* monoclinic ScGeTe3 (P2_1/m), 2D sheet, 1 layer: rVV10 E_form -0.50 eV atom⁻¹
* orthorhombic HgZn2S3 (Fdd2): BEEF-vdW (remark: doubtful: it includes the strain energy of another functional's geometry) E_form -0.58 eV atom⁻¹
* tetragonal TiVZn4 (P4/mmm): MACE-MPA-0 (machine-learned potential) E_form -0.07 eV atom⁻¹
* Y3Ni2Si2 (Immm): MACE-MPA-0 (machine-learned potential) E_form -0.71 eV atom⁻¹
* monoclinic ordered Sn0.75Si0.75Ge0.5C (Cm): MS2 (remark: doubtful: it includes the strain energy of another functional's geometry) E_form 0.54 eV atom⁻¹
* tetragonal Ir3Ga2Al (P4/mmm): PET-MAD-S 1.6 (machine-learned potential) E_form -0.64 eV atom⁻¹
* monoclinic LaYLu4N6 (C2): PET-MAD-S 1.6 (machine-learned potential) E_form -1.97 eV atom⁻¹
* monoclinic ordered In0.625Ga0.375Se (Pm): rVV10 E_form -0.49 eV atom⁻¹
* rhombohedral Ti2WC2 (R3m): rVV10 E_form -0.62 eV atom⁻¹
* BaCoGe (P4/nmm): PBEsol E_form -0.41 eV atom⁻¹
* Bi2SO6 (C2/c): PBEsol E_form -1.46 eV atom⁻¹
* tetragonal ordered Sr0.8Ca0.2Te (I4/mmm): PBEsol E_form -1.72 eV atom⁻¹
* monoclinic Au9Sn (C2/m): GAM (remark: doubtful: it includes the strain energy of another functional's geometry) E_form -0.01 eV atom⁻¹
* monoclinic Bi2Sb4SeTe8 (Cm), 2D sheet, 1 layer: PBEsol+D3 (remark: doubtful: it includes the strain energy of another functional's geometry) E_form -0.07 eV atom⁻¹
* In2Al4AsPSb4 (Cm): SevenNet-0 (machine-learned potential) E_form -0.19 eV atom⁻¹
* triclinic ordered Li2CdSiSe0.5S2.5Te (P1): LDA (remark: doubtful: it includes the strain energy of another functional's geometry) E_form -0.88 eV atom⁻¹